compound  symmetry  theory  result
Ga2Pd3Sr3  Pnma, #62  r2SCAN  ΔH_f -0.7 eV/atom
LaAsS3  Pna21  HSE06  computed minimum direct band gap 1.84 eV
Magnéli phase O11V6  -  r2SCAN+U+rVV10  largest atomic magnetic moment 1.38 μ_B; saturation magnetization 0.55 T; energy by which FM order is favored over the best competing order 5 meV per magnetic atom
ordered Ge0.25Si0.75  P-4m2, #115  a photovoltaic cell's simulation (drift-diffusion, with HSE06's gap and AMSET on r2SCAN's bands)  photovoltaic efficiency η in sunlight 2.22 %; fill factor under solar illumination 47 %; J_sc/P_in under sunlight 336 mA/W; V_oc under sunlight 0.14 V